crystal	symmetry	case	theory	remark	result
Ni2BiSbP2	P21	-	MS-PBEl	-	average DOS within approximately ±0.4 eV of the Fermi level 0.365 states/eV per atom
(110)-oriented PbCO2Cl surface	C2/m	slab thickness = 4.1 Å	DFT-r2SCAN	-	electron affinity χ 3.41 eV
(110)-oriented Cu2HgSiS2Se2 surface	Fmm2	slab thickness = 11.1 Å	DFT-HSE06	-	calculated minimum direct energy gap 0.936 eV
Mn3Co3Si2	R3m	-	DFT-PBEsol	doubtful: the cells may be in different spin or electronic states, so their differences needn't come from the stated change	average DOS within approximately ±0.2 eV of the Fermi level 0.554 states/eV per atom; degree of spin polarisation around EF 97.54 %; max. atomic spin moment ms 2.864 μ_B
(110)-oriented SnSeTe surface	C2/m	slab thickness = 11.4 Å	TM	doubtful: it includes the strain energy of another functional's geometry	surface energy 0.37 J m-2
PtCu3	Pm-3m	-	MEAM (force field)	-	atomic volume 12.7 Å^3/atom
Ti8CN4	R-3m	-	DFT-HSE06	-	average DOS within approximately ±0.4 eV of the Fermi level 0.412 states/eV per atom
Ta3Sn	Pm-3n	Al substituting for Sn, 1 in 16	r²SCAN+SOC	doubtful: it includes the strain energy of another functional's geometry	substitutional energy -0.26 eV